Calculated properties

Formula	Case	Method	Remark	⟨τph-def⁻¹⟩ at 2 THz [ns⁻¹]	⟨τph-def⁻¹⟩ at 3 THz [ns⁻¹]	⟨τph-def⁻¹⟩ at 4 THz [ns⁻¹]	⟨τph-def⁻¹⟩ at 6 THz [ns⁻¹]	⟨τph-def⁻¹⟩ at 8 THz [ns⁻¹]	⟨τph-def⁻¹⟩ at 12 THz [ns⁻¹]
3C-silicon carbide	point defect Zr_Si, neutral charge state, defect density 1×10²⁰ cm⁻³	HSE06 (partly with r2SCAN force constants) + T-matrix and Boltzmann transport	the same calculation in r2SCAN missed its lab check; from a small supercell, whose images affect the defect strongly	0.88	9.2	150	160	99	62